Task: estimate the DFT-r2SCAN result for Cu2CdGeS2Te2 in Fmm2.
Answer: calculated lowest direct band-gap energy E_dir 0.233 eV

Q: What does SCAN give for ZrCuIn in F-43m (on the lattice of ZrAuIn) (remark: doubtful: the gap is so narrow that the bands may be crossed or inverted)?
A: The calculated lowest direct band-gap energy E_dir is 0.191 eV.

Task: estimate the DFT-r2SCAN result for Cd3Hg3Se2S4 in Cm.
Answer: calculated lowest direct band-gap energy E_dir 0.480 eV

Task: estimate the DFT-HSE06 result for PbBe3TeSSe2 in Cm.
Answer: calculated lowest direct band-gap energy E_dir 2.637 eV

Task: estimate the DFT-HSE06 result for Lu2CrO6 in I-42m.
Answer: calculated lowest direct band-gap energy E_dir 3.845 eV

Q: What does HISS give for RaSrSeTe in R3m (on the lattice of BaSrSeTe)?
A: The calculated lowest direct band-gap energy E_dir is 3.232 eV.

Task: estimate the r2SCAN+D4 result for Al2B3N5 in Imm2.
Answer: calculated lowest direct band-gap energy E_dir 3.821 eV

In the lab, ZnSiAs2 (chalcopyrite, I-42d) at ambient pressure shows a smallest direct gap of 2.13 eV (300 K, A transition, pseudodirect material).
Q: What does DFT-PBEsol give for chalcopyrite ZnSiAs2 (at 1.5 GPa)?
A: The calculated lowest direct band-gap energy E_dir is 0.990 eV.

Q: What does DFT-PBEsol give for CdZn7S7Se in P3m1?
A: The calculated lowest direct band-gap energy E_dir is 0.754 eV.

Q: What does DFT-PBEsol give for TlSbF4 in C2?
A: The calculated lowest direct band-gap energy E_dir is 4.044 eV.

Task: estimate the DFT-HSE06 result for Al6WO12 in R-3 (at 2 GPa).
Answer: calculated lowest direct band-gap energy E_dir 4.298 eV

Task: estimate the revPBE0 result for CaMg2Sb2 in P-3m1.
Answer: calculated lowest direct band-gap energy E_dir 2.724 eV

Q: What does DFT-HSE06 give for Na4H2O2BrCl in Pm (-3% uniaxial strain along [010], other dimensions held)?
A: The calculated lowest direct band-gap energy E_dir is 4.789 eV, the E(ε) − E(0) is 3.279 meV per atom and the tension-positive uniaxial stress is -2.219 GPa.

Q: What does HSE12s give for NaLaHf2O6 in R3?
A: The calculated lowest direct band-gap energy E_dir is 6.152 eV, the GH is 79.38 GPa, the modulus of elasticity (Hill average) is 203.5 GPa, the c11 is 302.8 GPa, the c12 is 122.3 GPa and the c13 is 95.04 GPa.

Q: What does DFT-HSE06 give for YSc2InN4 in P4mm (+2.25% biaxial strain in the (001) plane)?
A: The calculated lowest direct band-gap energy E_dir is 1.484 eV.

Q: What does DD-RSH-CAM give for OsAsSe in P21/c?
A: The calculated lowest direct band-gap energy E_dir is 1.862 eV.

Q: What does DFT-r2SCAN give for CdAsO2Cl in P21/m?
A: The calculated lowest direct band-gap energy E_dir is 3.235 eV.

Task: estimate the B3LYP result for RbLaSe2 in P-3m1.
Answer: calculated lowest direct band-gap energy E_dir 3.934 eV

Task: estimate the DD-PBE0 result for CsSnF2Br in Cm (+0.75% uniaxial strain along [010]).
Answer: calculated lowest direct band-gap energy E_dir 5.101 eV

Task: estimate the DFT-HSE06 result for theta-TaN in P-6m2 (-1.5% biaxial strain in the (10-10) plane) (remark: doubtful).
Answer: calculated lowest direct band-gap energy E_dir 0.528 eV

Q: What does M08-HX give for half-Heusler NaMgP?
A: The calculated lowest direct band-gap energy E_dir is 4.281 eV.

Q: What does PBEsol+D3(BJ) give for ZnN6 in P21/c (+1.5% uniaxial strain along [010], other dimensions held)?
A: The calculated lowest direct band-gap energy E_dir is 3.848 eV.

Task: estimate the DFT-r2SCAN result for Ba2RuN2 in I4/mmm (remark: doubtful: the gap is so narrow that the bands may be crossed or inverted).
Answer: calculated lowest direct band-gap energy E_dir 0.095 eV

Q: What does DFT-PBEsol give for Ga2CS in I-42d?
A: The calculated lowest direct band-gap energy E_dir is 1.608 eV.

Task: estimate the HISS+SOC result for CdZn4Se2Te3 in R3m (+1% uniaxial strain along [1-100]).
Answer: calculated lowest direct band-gap energy E_dir 1.159 eV, E(ε) − E(0) 0.560 meV per atom and tension-positive uniaxial stress 0.660 GPa

Task: estimate the PBE0 result for SrCaYAgSe4 in P2/m (-0.8% biaxial strain in the (001) plane).
Answer: calculated lowest direct band-gap energy E_dir 2.888 eV

Task: estimate the DD-r2SCANH+SOC result for CsAgPbF6 in P312.
Answer: calculated lowest direct band-gap energy E_dir 6.273 eV

When unstrained SiC (3C, F-43m) is measured, the smallest direct gap is 6.0 eV (298 K).
Task: estimate the DFT-HSE06 result for 27R-SiC in R3m (+1.5% uniaxial strain along [1-100]).
Answer: calculated lowest direct band-gap energy E_dir 4.153 eV, E(ε) − E(0) 3.549 meV per atom and tension-positive uniaxial stress 7.348 GPa

Q: What does SCAN+rVV10 give for CsH2I in Pmmn?
A: The calculated lowest direct band-gap energy E_dir is 4.746 eV.

Task: estimate the GW (G0W0 from HSE06) result for Al4NAs2P in I-4.
Answer: calculated lowest direct band-gap energy E_dir 1.979 eV

Q: What does WC give for cubic NaBH4 in F-43m?
A: The calculated lowest direct band-gap energy E_dir is 6.745 eV.

Q: What does TASK give for Al2InGa2As5 in Cm?
A: The calculated lowest direct band-gap energy E_dir is 1.844 eV.